Calculations on Se on O's site in ZnInGaO4 (R3m) (ordered model, (1 Ga + 3 Zn)-coordinated O site, neutral, 1e20 defects/cm³) with HSE06 (partly with r2SCAN force constants) + T-matrix and Boltzmann transport (remark: the same calculation in r2SCAN missed its lab check; the real, disordered material conducts heat much less well) yield a ⟨τph-def⁻¹⟩ at 0.5 THz (IFC perturbation only) of 0.0078 ns⁻¹, a ⟨τph-def⁻¹⟩ at 1 THz (IFC perturbation only) of 0.15 ns⁻¹, a ⟨τph-def⁻¹⟩ at 1.5 THz (IFC perturbation only) of 1.2 ns⁻¹, a ⟨τph-def⁻¹⟩ at 2 THz (IFC perturbation only) of 8.9 ns⁻¹, a ⟨τph-def⁻¹⟩ at 3 THz (IFC perturbation only) of 58 ns⁻¹ and a ⟨τph-def⁻¹⟩ at 4 THz (IFC perturbation only) of 51 ns⁻¹.
Calculations on a substitutional manganese atom in silicon (neutral, 3 unpaired electrons, 1e20 defects/cm³) with PBEsol (partly with r2SCAN force constants) + T-matrix and Boltzmann transport (remark: the same calculation in r2SCAN missed its lab check; leaves out scattering by the defect's spin or reorientation; rough, as its electronic state depends on the k-points; rough, as an atom is too loosely held to be harmonic) yield a ⟨τph-def⁻¹⟩ at 1 THz (IFC perturbation only) of 900 ns⁻¹, a ⟨τph-def⁻¹⟩ at 1.5 THz (IFC perturbation only) of 140 ns⁻¹, a ⟨τph-def⁻¹⟩ at 2 THz (IFC perturbation only) of 66 ns⁻¹, a ⟨τph-def⁻¹⟩ at 3 THz (IFC perturbation only) of 190 ns⁻¹, a ⟨τph-def⁻¹⟩ at 4 THz (IFC perturbation only) of 120 ns⁻¹ and a ⟨τph-def⁻¹⟩ at 6 THz (IFC perturbation only) of 110 ns⁻¹.
With PBEsol (partly with r2SCAN force constants) + T-matrix and Boltzmann transport, we obtain for substitutional niobium on the gallium site in monoclinic gallium oxide (octahedral Ga site, charge +2, no free-carrier scattering, 1e20 defects/cm³) (remark: the same calculation in r2SCAN missed its lab check on dopants that give free carriers; the defect's scattering is probably a little low; the longest shear waves are probably too slow) a ⟨τph-def⁻¹⟩ at 1 THz (IFC perturbation only) of 0.82 ns⁻¹.
With r2SCAN + T-matrix and Boltzmann transport, we obtain for substitutional phosphorus on the indium site in indium arsenide (charge +2, no free-carrier scattering, 1e20 defects/cm³) (remark: this method missed its lab check on dopants that give free carriers; the defect's scattering is probably a little low; the host's gap nearly or wholly closes in this functional) a ⟨τph-def⁻¹⟩ at 0.5 THz (IFC perturbation only) of 0.016 ns⁻¹, a ⟨τph-def⁻¹⟩ at 1 THz (IFC perturbation only) of 1.1 ns⁻¹, a ⟨τph-def⁻¹⟩ at 1.5 THz (IFC perturbation only) of 44 ns⁻¹ and a ⟨τph-def⁻¹⟩ at 2 THz (IFC perturbation only) of 73 ns⁻¹.
Calculations on substitutional zinc on the aluminum site in aluminum antimonide (charge -1, no free-carrier scattering, 1e20 defects/cm³) with HSE06 (partly with r2SCAN force constants) + T-matrix and Boltzmann transport (remark: the same calculation in r2SCAN missed its lab check on dopants that give free carriers; the defect's scattering is probably a little low) yield a ⟨τph-def⁻¹⟩ at 0.5 THz (IFC perturbation only) of 0.0038 ns⁻¹, a ⟨τph-def⁻¹⟩ at 1 THz (IFC perturbation only) of 0.077 ns⁻¹, a ⟨τph-def⁻¹⟩ at 1.5 THz (IFC perturbation only) of 1.2 ns⁻¹, a ⟨τph-def⁻¹⟩ at 2 THz (IFC perturbation only) of 10 ns⁻¹ and a ⟨τph-def⁻¹⟩ at 3 THz (IFC perturbation only) of 13 ns⁻¹.
With r2SCAN + T-matrix and Boltzmann transport, we obtain for a substitutional tin atom in diamond (carbon) (neutral, 1e20 defects/cm³) (remark: this method missed its lab check) a ⟨τph-def⁻¹⟩ at 4 THz (IFC perturbation only) of 0.20 ns⁻¹, a ⟨τph-def⁻¹⟩ at 6 THz (IFC perturbation only) of 1.1 ns⁻¹, a ⟨τph-def⁻¹⟩ at 8 THz (IFC perturbation only) of 4.1 ns⁻¹, a ⟨τph-def⁻¹⟩ at 12 THz (IFC perturbation only) of 36 ns⁻¹, a ⟨τph-def⁻¹⟩ at 16 THz (IFC perturbation only) of 180 ns⁻¹ and a ⟨τph-def⁻¹⟩ at 24 THz (IFC perturbation only) of 100 ns⁻¹.
With PBEsol (partly with r2SCAN force constants) + T-matrix and Boltzmann transport, we obtain for substitutional fluorine on the arsenic site in gallium arsenide (charge +2, F relaxed off the site, no free-carrier scattering, 1e20 defects/cm³) (remark: the same calculation in r2SCAN missed its lab check on dopants that give free carriers; the defect's scattering is probably a little low) a ⟨τph-def⁻¹⟩ at 0.5 THz (IFC perturbation only) of 0.26 ns⁻¹, a ⟨τph-def⁻¹⟩ at 1 THz (IFC perturbation only) of 7.2 ns⁻¹, a ⟨τph-def⁻¹⟩ at 1.5 THz (IFC perturbation only) of 96 ns⁻¹, a ⟨τph-def⁻¹⟩ at 2 THz (IFC perturbation only) of 76 ns⁻¹, a ⟨τph-def⁻¹⟩ at 3 THz (IFC perturbation only) of 70 ns⁻¹ and a ⟨τph-def⁻¹⟩ at 4 THz (IFC perturbation only) of 71 ns⁻¹.
With HSE06 (partly with r2SCAN force constants) + T-matrix and Boltzmann transport, we obtain for substitutional lead on the aluminum site in aluminum nitride (charge +1, no free-carrier scattering, 1e20 defects/cm³) (remark: the same calculation in r2SCAN missed its lab check on dopants that give free carriers; the defect's scattering is probably a little low; from a small supercell, whose images affect the defect strongly) a ⟨τph-def⁻¹⟩ at 2 THz (IFC perturbation only) of 0.12 ns⁻¹, a ⟨τph-def⁻¹⟩ at 3 THz (IFC perturbation only) of 0.78 ns⁻¹, a ⟨τph-def⁻¹⟩ at 4 THz (IFC perturbation only) of 3.1 ns⁻¹, a ⟨τph-def⁻¹⟩ at 6 THz (IFC perturbation only) of 47 ns⁻¹, a ⟨τph-def⁻¹⟩ at 8 THz (IFC perturbation only) of 73 ns⁻¹ and a ⟨τph-def⁻¹⟩ at 12 THz (IFC perturbation only) of 27 ns⁻¹.
With HSE06 (partly with r2SCAN force constants) + T-matrix and Boltzmann transport, we obtain for a substitutional lithium atom in germanium (charge -1, 2 unpaired electrons, no free-carrier scattering, 1e20 defects/cm³) (remark: the same calculation in r2SCAN missed its lab check on dopants that give free carriers; leaves out scattering by the defect's spin or reorientation; rough, as its electronic state depends on the k-points; rough, as an atom is too loosely held to be harmonic) a ⟨τph-def⁻¹⟩ at 0.5 THz (IFC perturbation only) of 0.35 ns⁻¹, a ⟨τph-def⁻¹⟩ at 1 THz (IFC perturbation only) of 220 ns⁻¹, a ⟨τph-def⁻¹⟩ at 1.5 THz (IFC perturbation only) of 79 ns⁻¹, a ⟨τph-def⁻¹⟩ at 2 THz (IFC perturbation only) of 110 ns⁻¹, a ⟨τph-def⁻¹⟩ at 3 THz (IFC perturbation only) of 87 ns⁻¹ and a ⟨τph-def⁻¹⟩ at 4 THz (IFC perturbation only) of 180 ns⁻¹.
With HSE06 (partly with r2SCAN force constants) + T-matrix and Boltzmann transport, we obtain for substitutional indium on the carbon site in 4H-silicon carbide (4H polytype, hexagonal (h) C site, charge -1, no free-carrier scattering, 1e20 defects/cm³) (remark: the same calculation in r2SCAN missed its lab check on dopants that give free carriers; the defect's scattering is probably a little low; from a small supercell, whose images affect the defect strongly) a ⟨τph-def⁻¹⟩ at 2 THz (IFC perturbation only) of 0.24 ns⁻¹, a ⟨τph-def⁻¹⟩ at 3 THz (IFC perturbation only) of 1.3 ns⁻¹, a ⟨τph-def⁻¹⟩ at 4 THz (IFC perturbation only) of 4.6 ns⁻¹, a ⟨τph-def⁻¹⟩ at 6 THz (IFC perturbation only) of 59 ns⁻¹, a ⟨τph-def⁻¹⟩ at 8 THz (IFC perturbation only) of 200 ns⁻¹ and a ⟨τph-def⁻¹⟩ at 12 THz (IFC perturbation only) of 130 ns⁻¹.
With PBEsol (partly with r2SCAN force constants) + T-matrix and Boltzmann transport, we obtain for substitutional selenium on the oxygen site in alpha-alumina (R-3c) (neutral, 1e20 defects/cm³) (remark: the same calculation in r2SCAN missed its lab check) a ⟨τph-def⁻¹⟩ at 2 THz (IFC perturbation only) of 0.79 ns⁻¹, a ⟨τph-def⁻¹⟩ at 3 THz (IFC perturbation only) of 4.6 ns⁻¹, a ⟨τph-def⁻¹⟩ at 4 THz (IFC perturbation only) of 19 ns⁻¹, a ⟨τph-def⁻¹⟩ at 6 THz (IFC perturbation only) of 190 ns⁻¹, a ⟨τph-def⁻¹⟩ at 8 THz (IFC perturbation only) of 170 ns⁻¹ and a ⟨τph-def⁻¹⟩ at 12 THz (IFC perturbation only) of 200 ns⁻¹.
With HSE06 (partly with r2SCAN force constants) + T-matrix and Boltzmann transport, we obtain for substitutional tungsten on the indium site in indium phosphide (charge +1, 2 unpaired electrons, no free-carrier scattering, 1e20 defects/cm³) (remark: the same calculation in r2SCAN missed its lab check on dopants that give free carriers; the defect's scattering is probably a little low; leaves out scattering by the defect's spin or reorientation) a ⟨τph-def⁻¹⟩ at 0.5 THz (IFC perturbation only) of 0.0076 ns⁻¹, a ⟨τph-def⁻¹⟩ at 1 THz (IFC perturbation only) of 0.29 ns⁻¹, a ⟨τph-def⁻¹⟩ at 1.5 THz (IFC perturbation only) of 4.1 ns⁻¹, a ⟨τph-def⁻¹⟩ at 2 THz (IFC perturbation only) of 24 ns⁻¹ and a ⟨τph-def⁻¹⟩ at 3 THz (IFC perturbation only) of 39 ns⁻¹.
With HSE06 (partly with r2SCAN force constants) + T-matrix and Boltzmann transport, we obtain for substitutional phosphorus on the gallium site in gallium antimonide (neutral, 1e20 defects/cm³) (remark: the same calculation in r2SCAN missed its lab check; rough, as its electronic state depends on the k-points; the force constants are rough) a ⟨τph-def⁻¹⟩ at 0.5 THz (IFC perturbation only) of 1.3 ns⁻¹, a ⟨τph-def⁻¹⟩ at 1 THz (IFC perturbation only) of 74 ns⁻¹, a ⟨τph-def⁻¹⟩ at 1.5 THz (IFC perturbation only) of 120 ns⁻¹, a ⟨τph-def⁻¹⟩ at 2 THz (IFC perturbation only) of 50 ns⁻¹ and a ⟨τph-def⁻¹⟩ at 3 THz (IFC perturbation only) of 12 ns⁻¹.
Calculations on substitutional potassium on the magnesium site in magnesium oxide (charge -1, no free-carrier scattering, 1e20 defects/cm³) with PBEsol (partly with r2SCAN force constants) + T-matrix and Boltzmann transport (remark: the same calculation in r2SCAN missed its lab check on dopants that give free carriers; the defect's scattering is probably a little low) yield a ⟨τph-def⁻¹⟩ at 2 THz (IFC perturbation only) of 0.27 ns⁻¹, a ⟨τph-def⁻¹⟩ at 3 THz (IFC perturbation only) of 1.4 ns⁻¹, a ⟨τph-def⁻¹⟩ at 4 THz (IFC perturbation only) of 4.4 ns⁻¹, a ⟨τph-def⁻¹⟩ at 6 THz (IFC perturbation only) of 29 ns⁻¹, a ⟨τph-def⁻¹⟩ at 8 THz (IFC perturbation only) of 110 ns⁻¹ and a ⟨τph-def⁻¹⟩ at 12 THz (IFC perturbation only) of 170 ns⁻¹.
With r2SCAN + T-matrix and Boltzmann transport, we obtain for Pt on Ga's site in wurtzite GaN (P63mc) (neutral, 3 unpaired electrons, 1e20 defects/cm³) (remark: this method missed its lab check; leaves out scattering by the defect's spin or reorientation) a ⟨τph-def⁻¹⟩ at 1 THz (IFC perturbation only) of 0.044 ns⁻¹, a ⟨τph-def⁻¹⟩ at 1.5 THz (IFC perturbation only) of 0.27 ns⁻¹, a ⟨τph-def⁻¹⟩ at 2 THz (IFC perturbation only) of 1.2 ns⁻¹, a ⟨τph-def⁻¹⟩ at 3 THz (IFC perturbation only) of 54 ns⁻¹, a ⟨τph-def⁻¹⟩ at 4 THz (IFC perturbation only) of 67 ns⁻¹ and a ⟨τph-def⁻¹⟩ at 6 THz (IFC perturbation only) of 47 ns⁻¹.
Calculations on N on Ge's site in zinc-blende GeSi (F-43m) (ordered model, neutral, 1 unpaired electron, N relaxed off the site, 1e20 defects/cm³) with HSE06 (partly with r2SCAN force constants) + T-matrix and Boltzmann transport (remark: the same calculation in r2SCAN missed its lab check; leaves out scattering by the defect's spin or reorientation; from a small supercell, whose images affect the defect strongly; the real, disordered material conducts heat much less well) yield a ⟨τph-def⁻¹⟩ at 0.5 THz (IFC perturbation only) of 0.025 ns⁻¹, a ⟨τph-def⁻¹⟩ at 1 THz (IFC perturbation only) of 0.46 ns⁻¹, a ⟨τph-def⁻¹⟩ at 1.5 THz (IFC perturbation only) of 3.2 ns⁻¹, a ⟨τph-def⁻¹⟩ at 2 THz (IFC perturbation only) of 21 ns⁻¹, a ⟨τph-def⁻¹⟩ at 3 THz (IFC perturbation only) of 68 ns⁻¹ and a ⟨τph-def⁻¹⟩ at 4 THz (IFC perturbation only) of 100 ns⁻¹.
With r2SCAN + T-matrix and Boltzmann transport, we obtain for substitutional yttrium on the boron site in cubic boron phosphide (neutral, Y relaxed off the site, 1e20 defects/cm³) (remark: this method missed its lab check) a ⟨τph-def⁻¹⟩ at 1.5 THz (IFC perturbation only) of 0.24 ns⁻¹, a ⟨τph-def⁻¹⟩ at 2 THz (IFC perturbation only) of 0.82 ns⁻¹, a ⟨τph-def⁻¹⟩ at 3 THz (IFC perturbation only) of 9.8 ns⁻¹, a ⟨τph-def⁻¹⟩ at 4 THz (IFC perturbation only) of 99 ns⁻¹, a ⟨τph-def⁻¹⟩ at 6 THz (IFC perturbation only) of 130 ns⁻¹ and a ⟨τph-def⁻¹⟩ at 8 THz (IFC perturbation only) of 150 ns⁻¹.
Calculations on F on As's site in cubic BAs (F-43m) (charge +1, 1 unpaired electron, F relaxed off the site, no free-carrier scattering, 1e20 defects/cm³) with PBEsol (partly with r2SCAN force constants) + T-matrix and Boltzmann transport (remark: the same calculation in r2SCAN missed its lab check on dopants that give free carriers; leaves out scattering by the defect's spin or reorientation; from a small supercell, whose images affect the defect strongly) yield a ⟨τph-def⁻¹⟩ at 1.5 THz (IFC perturbation only) of 4.7 ns⁻¹, a ⟨τph-def⁻¹⟩ at 2 THz (IFC perturbation only) of 250 ns⁻¹, a ⟨τph-def⁻¹⟩ at 3 THz (IFC perturbation only) of 50 ns⁻¹, a ⟨τph-def⁻¹⟩ at 4 THz (IFC perturbation only) of 130 ns⁻¹, a ⟨τph-def⁻¹⟩ at 6 THz (IFC perturbation only) of 95 ns⁻¹ and a ⟨τph-def⁻¹⟩ at 8 THz (IFC perturbation only) of 82 ns⁻¹.
Calculations on a boron interstitial in bixbyite indium oxide (charge +3, no free-carrier scattering, 1e20 defects/cm³) with HSE06 (partly with r2SCAN force constants) + T-matrix and Boltzmann transport (remark: the same calculation in r2SCAN missed its lab check on dopants that give free carriers; the defect's scattering is probably a little low) yield a ⟨τph-def⁻¹⟩ at 0.5 THz (IFC perturbation only) of 0.18 ns⁻¹, a ⟨τph-def⁻¹⟩ at 1 THz (IFC perturbation only) of 3.2 ns⁻¹, a ⟨τph-def⁻¹⟩ at 1.5 THz (IFC perturbation only) of 19 ns⁻¹, a ⟨τph-def⁻¹⟩ at 2 THz (IFC perturbation only) of 63 ns⁻¹, a ⟨τph-def⁻¹⟩ at 3 THz (IFC perturbation only) of 150 ns⁻¹ and a ⟨τph-def⁻¹⟩ at 4 THz (IFC perturbation only) of 130 ns⁻¹.